compound	symmetry	method	daylight through a 10 nm film [%]
hexagonal SnAuSr	P-6m2	r2SCAN	46